According to GGA-PBEsol, a neutral zinc vacancy defect (next to 2 Ni and 8 Zn) in triclinic YNiZn$_{11}$ [P$\bar{1}$] (26-atom cell, from the pure elements) has a formation energy of 1.26 eV.
At the HSE level, substitutional tellurium on the selenium site (next to 1 Ca and 5 La) in tetragonal CaLa$_{4}$Se$_{5}$ [I4/m] (1 in 15) shows a substitution energy of 0.96 eV.
According to r2SCAN+rVV10, tetragonal Th$_{2}$Ge(101) [I4/mcm] (11.6 Å film) has a density of states within about 0.2 eV of the Fermi level of 0.933 states/eV per atom.
At the r²SCAN level, L10 VPt(101) (6.6 Å film) shows a density of states within about 0.2 eV of the Fermi level of 1.047 states/eV per atom.